First-principles data

Within r2SCAN-D4/SMD//B3LYP-D4 with 12 explicit outer waters, the anation of [Fe(H₂O)₆]³⁺ by C₂H₃N₄⁻ in aqueous medium to yield [Fe(C₂H₄N₄)(OH)(H₂O)₄]²⁺ and H₂O (ligand, in any protonation state: 3-amino-1,2,4-triazole) (remark: the same calculation in ωB97M-V/SMD missed its lab check; the method's mean absolute error on like measurements is 1.9 log units) is found to have a lg K for complex formation at 25 °C of 13.3.
Within ωB97M-V/SMD//B3LYP-D4 with no outer waters, the aqueous equilibrium [Ru(NH3)3(H2O)3]²⁺ + NH3 ⇌ [Ru(NH3)4(H2O)2]²⁺ + H2O (remark: this method missed its lab check; the method's mean absolute error on like measurements is 8.1 log units) is found to have a lg K for complex formation at 25 °C of 7.3 and a standard reaction free energy ΔG° at 25 °C of -41.7 kJ mol⁻¹.
Within ωB97M-V/SMD//B3LYP-D4 with 12 explicit outer waters, the reaction [Bi(H₂O)₈]³⁺ + C₂O₄²⁻ ⇌ [Bi(C₂O₄)(H₂O)₆]⁺ + 2 H₂O in aqueous solution (ligand, in any protonation state: oxalate) (remark: this method missed its lab check; the method's mean absolute error on like measurements is 1.8 log units) is found to have a lg K for complex formation at 25 °C of 12.9 and a standard reaction free energy ΔG° at 25 °C of -73.6 kJ mol⁻¹.
Within r2SCAN-D4/SMD//B3LYP-D4 with 12 explicit outer waters, the aqueous 1:1 reaction of [La(H₂O)₉]³⁺ with the C₃H₂O₄²⁻ anion yielding [La(C₃H₂O₄)(H₂O)₈]⁺ plus H₂O (ligand, in any protonation state: malonate) (remark: the same calculation in ωB97M-V/SMD missed its lab check; the method's mean absolute error on like measurements is 1.9 log units) is found to have a lg K for complex formation at 25 °C of 6.7.
the aqueous-phase conversion of [Bi(NH₃)₂(H₂O)₆]³⁺ to [Bi(NH₃)₃(H₂O)₃]³⁺ by uptake of neutral NH₃ and loss of 3 H₂O was studied in ωB97M-V/SMD//B3LYP-D4 with 12 explicit outer waters (remark: this method missed its lab check; the method's mean absolute error on like measurements is 1.8 log units), where its lg K for complex formation at 25 °C equals 0.5 and its standard reaction free energy ΔG° at 25 °C equals -3.1 kJ mol⁻¹.
the aqueous equilibrium [CeF4(H2O)2]⁻ + F⁻ ⇌ [CeF5]²⁻ + 2 H2O was studied in LC-ωPBE-D3(BJ)/SMD//B3LYP-D4 with no outer waters (remark: the same calculation in ωB97M-V/SMD missed its lab check; the method's mean absolute error on like measurements is 8.8 log units), where its lg K for complex formation at 25 °C equals 10.3.
Within LC-ωPBE-D3(BJ)/SMD//B3LYP-D4 with no outer waters, the displacement of 2 H₂O from [Mn(H₂O)₆]²⁺(aq) by C₆H₄O₂²⁻(aq) to form [Mn(C₆H₄O₂)(H₂O)₄](aq) (ligand, in any protonation state: catecholate) (remark: the same calculation in ωB97M-V/SMD missed its lab check; the method's mean absolute error on like measurements is 8.8 log units) is found to have a lg K for complex formation at 25 °C of 23.1.
the aqueous equilibrium [Ga(H2O)6]³⁺ + C2H3N3 ⇌ [Ga(C2H3N3)(H2O)5]³⁺ + H2O (ligand, in any protonation state: 1,2,3-triazole) was studied in ωB97M-V/SMD//B3LYP-D4 with 12 explicit outer waters plus a DLPNO-CCSD(T) correction found without them (remark: the same calculation in ωB97M-V/SMD missed its lab check; the method's mean absolute error on like measurements is 2.3 log units), where its lg K for complex formation at 25 °C equals -0.5.
the complex formation step C₂H₃N₃ + [In(C₂H₃N₃)(H₂O)₅]³⁺ ⇌ [In(C₂H₃N₃)₂(H₂O)₄]³⁺ + H₂O in aqueous medium (ligand, in any protonation state: 1,2,4-triazole) was studied in PBE0-D3(BJ)/SMD//B3LYP-D4 with no outer waters (remark: the same calculation in ωB97M-V/SMD missed its lab check; the method's mean absolute error on like measurements is 8.8 log units), where its lg K for complex formation at 25 °C equals 1.7.
the aqueous equilibrium [YF4(H2O)3]⁻ + F⁻ ⇌ [YF5(H2O)]²⁻ + 2 H2O was studied in DLPNO-CCSD(T)/CBS//B3LYP-D4 plus ωB97M-V/SMD solvation with no outer waters (remark: the same calculation in ωB97M-V/SMD missed its lab check; the method's mean absolute error on like measurements is 9.5 log units), where its lg K for complex formation at 25 °C equals 14.5.
the aqueous equilibrium [Au(H2O)4]³⁺ + C2H3O2⁻ ⇌ [Au(C2H4O2)(OH)(H2O)2]²⁺ + H2O (ligand, in any protonation state: acetate) was studied in ωB97M-V/SMD//B3LYP-D4 with no outer waters (remark: this method missed its lab check; the method's mean absolute error on like measurements is 8.1 log units), where its lg K for complex formation at 25 °C equals 27.3 and its standard reaction free energy ΔG° at 25 °C equals -156.0 kJ mol⁻¹.
Within PBE0-D3(BJ)/SMD//B3LYP-D4 with 12 explicit outer waters, the aqueous equilibrium [Fe(H2O)6]²⁺ + C6H4O2²⁻ ⇌ [Fe(C6H4O2)(H2O)4] + 2 H2O (ligand, in any protonation state: catecholate) (remark: the same calculation in ωB97M-V/SMD missed its lab check; the method's mean absolute error on like measurements is 2.2 log units) is found to have a lg K for complex formation at 25 °C of 15.0.